DFT results

triclinic As1 In3 Te4 Zn1 in P1 was studied in DFT-r2SCAN (remark: doubtful), where its static dielectric constant equals 12.3.
rhombohedral tricalcium silicate in R3m (+0.5% uniaxial strain along [0001]) was studied in DFT-PBEsol, where its static dielectric constant equals 10.3.
Within DFT-PBEsol, spinel magnesium indium selenide (remark: doubtful) is found to have a static dielectric constant of 14.0.
tetragonal Ag1 Al3 P2 Se2 in P-4m2 was studied in DFT-PBEsol (remark: doubtful), where its static dielectric constant equals 9.9.